First-principles data

| crystal | space group | case | method | result |
|---|---|---|---|---|
| (001) orthorhombic AuIr3O8 surface | Cmmm | - | r2SCAN meta-GGA | specific surface energy 1.36 J m⁻² |
| CrGeTaN4 | P4122 | - | r2SCAN meta-GGA | ρ 8.05 g cm⁻³; E_hull (compound itself excluded from the hull) 15 meV/atom; cohesion energy 5.70 eV atom⁻¹ |
| orthorhombic TiTaWSb | Pmmm | - | r2SCAN meta-GGA | volume per atom 17.3 Å³ per atom |
| (21-30) hexagonal KAu5 surface | P6/mmm | - | r2SCAN meta-GGA | WF 3.86 eV |
| monoclinic BaSrScGaO5 | C2 | - | r2SCAN meta-GGA | ρ 5.25 g cm⁻³; E_hull (compound itself excluded from the hull) 10 meV/atom; cohesion energy 5.82 eV atom⁻¹ |
| orthorhombic Ca2Al3 | Fdd2 | - | r2SCAN meta-GGA | ΔEf -0.28 eV atom⁻¹ |
| orthorhombic MgAlAsSe | Pmm2 | temperature: 300, mass of: Mg, mass: 54.9 | Boltzmann equation in PET-MAD, on a structure that the potential relaxed and DFT didn't, with Mg's mass set to 54.9 | coherence fraction κC/κL at room temperature (MLIP, BTE, one element's mass changed) 1.63 %; 4ph share of the total scattering rate of heat-carrying phonons at room temperature (phonon BTE with an ML potential, mass substitution on one element) 10.0 %; Λ50 at room temperature (phonon BTE, MLIP, mass of one element changed) 87.5 nm; a-axis phonon thermal conductivity κph at room temperature (Boltzmann transport, machine-learned force field, one element's mass artificially changed) 17.45 W/m-K; b-axis lattice thermal conductivity κ_lat at room temperature with mass substitution on one element (machine-learned interatomic potential, phonon BTE) 8.84 W/m-K; lattice thermal conductivity along the c axis at room temperature (BTE, machine-learning potential) with the atomic mass of one element changed 10.64 W/m-K |
| monoclinic CrMn5Al2Si10 | P2 | - | r2SCAN meta-GGA | magnetic moment per atom 0.00 Bohr magnetons per atom |